DFT results

CrRu3 (space group Pmm2)
functional: DFT-r2SCAN
average volume per atom: 13.3 Å³/atom

Y2ScGa2 (space group C2/m)
functional: DFT-r2SCAN
average volume per atom: 24.2 Å³/atom

Y6GeAs2S3 (space group C2/m)
functional: DFT-r2SCAN
average volume per atom: 23.2 Å³/atom

K2CrI4 (space group I4/mmm)
functional: r²SCAN+U+rVV10
average volume per atom: 39.7 Å³/atom

Zr8ZnC4 (space group I4/m)
functional: DFT-r2SCAN
average volume per atom: 17.2 Å³/atom

Mg4HfAu5 (space group P4/mmm)
functional: DFT-r2SCAN
average volume per atom: 17.9 Å³/atom

Ti4NbIn5 (space group P4/mmm)
functional: DFT-r2SCAN
average volume per atom: 19.2 Å³/atom

SrPd3In2 (space group P6/mmm)
functional: DFT-r2SCAN
average volume per atom: 21.1 Å³/atom

LaPdCu (space group P-6m2)
functional: DFT-r2SCAN
average volume per atom: 21.6 Å³/atom

ZrTaFe (space group Amm2)
functional: DFT-r2SCAN
average volume per atom: 17.5 Å³/atom

Hf2MnCu (space group Fm-3m)
functional: DFT-r2SCAN
average volume per atom: 16.1 Å³/atom

ordered CaNi2Sb0.5As1.5 (space group P-4m2)
functional: DFT-r2SCAN
average volume per atom: 17.1 Å³/atom